Simulation summary

MgSb2O6 [P42/mnm], neutral Sb-on-Mg antisite, 36-atom cell, from the pure elements / SevenNet-0 (machine-learned potential) / defect formation enthalpy ΔHf: 5.7 eV
SnSiO4 [Cmmm], neutral Sn-on-Si antisite, under +0.8% of biaxial strain in the (001) plane ({001} on the underlying tetragonal axes), 24-atom cell, from the pure elements / PBE+D3(BJ) (remark: doubtful: it includes the strain energy of another functional's geometry) / defect formation enthalpy ΔHf: 3.0 eV
Ga5AlAs6 [R3], neutral antisite aluminum on the arsenic sublattice (site 4 of 4), 24-atom supercell, elemental reference states / PET-OMat-S+D3(BJ) (machine-learned potential) / defect formation enthalpy ΔHf: 2.6 eV
NiCu2Al3 [P2/m], neutral aluminum vacancy defect (next to 4 Cu and 4 Ni), 24-atom supercell, elemental reference states / PBE / defect formation enthalpy ΔHf: 1.4 eV
MgMnO3 [R-3], neutral Mn interstitial, 40-atom cell, from the pure elements / r2SCAN (remark: doubtful: it includes the strain energy of another functional's geometry) / defect formation enthalpy ΔHf: 0.9 eV
ordered GaTe0.5Se0.5 [P-6m2], neutral selenium vacancy defect, 32-atom supercell, elemental reference states / PET-OMat-S+D3(BJ) (machine-learned potential) / defect formation enthalpy ΔHf: 3.0 eV
ordered Ge0.25Si0.75O2 [Cmmm], neutral antisite germanium on the silicon sublattice (site 1 of 2), 48-atom supercell, elemental reference states / LDA (remark: doubtful: it includes the strain energy of another functional's geometry) / defect formation enthalpy ΔHf: 3.2 eV
RuCuAl [Fmmm], neutral antisite ruthenium on the aluminum sublattice, 24-atom supercell, elemental reference states / PBE / defect formation enthalpy ΔHf: 1.0 eV
ordered Cd0.25Zn0.75O [P3m1], neutral cadmium vacancy defect (site 2 of 2), 48-atom supercell, elemental reference states / r2SCAN+D3(BJ) / defect formation enthalpy ΔHf: 5.1 eV
Ga3Al3P5As [P3m1], neutral gallium vacancy defect (site 3 of 3), 36-atom supercell, elemental reference states / PET-OMat-S+D3(BJ) (machine-learned potential) / defect formation enthalpy ΔHf: 4.2 eV
K2AgBiSb2 [P-4m2], neutral antimony vacancy defect, 24-atom supercell, elemental reference states / PET-OMat-S (machine-learned potential) / defect formation enthalpy ΔHf: 0.7 eV
ordered Cd0.5Zn0.5O [P-4m2], neutral antisite zinc on the cadmium sublattice, -2.4% biaxial strain in the (001) plane of the ordered structure, 32-atom supercell, referenced to the pure elements / PBEsol / defect formation enthalpy ΔHf: -0.9 eV
Ti2HfCN2 [I4/mmm], neutral antisite hafnium on the titanium sublattice, 30-atom supercell, elemental reference states / PBE / defect formation enthalpy ΔHf: -0.3 eV
rock salt CaSe, neutral lithium interstitial, Se-rich environment, 32 atoms per supercell / PBEsol / defect formation enthalpy ΔHf: 0.9 eV
Mg4Ta2Se9 [P-3c1], neutral magnesium vacancy defect (site 1 of 2), 30-atom supercell, elemental reference states / PBEsol (remark: doubtful) / defect formation enthalpy ΔHf: 3.6 eV
B2 YCu, neutral copper vacancy defect, Y-rich environment, 32 atoms per supercell / PET-MAD-S 1.6 (machine-learned potential) / defect formation enthalpy ΔHf: 0.5 eV